Computed values

r2SCAN predicts that an (010)-oriented 180° domain boundary in polar orthorhombic HfO₂, space group Pca2_1 (tetragonal distortion pattern preserved, polar layers aligned, strain perpendicular to the polar axis of 0% along a and -1.5% along b) (remark: not checked against measurements) has a domain wall energy density of 430.3 mJ/m², a barrier to translate the whole wall by one step with each O remaining in its original cation tetrahedron of 92.5 mJ/m² and a change in polarization across the wall, with oxygen staying in its cation tetrahedron of 109.1 μC/cm2.
PBEsol predicts that an (100)-oriented 180° domain boundary in polar orthorhombic ZrO₂, space group Pca2_1 (0% a-axis and +3% b-axis strain transverse to the polar axis, tetragonal pattern maintained, polar layers half a cell out of registry) (remark: not checked against measurements) has a domain wall energy density of 301.4 mJ/m² and a change in polarization across the wall, with oxygen staying in its cation tetrahedron of 99.2 μC/cm2.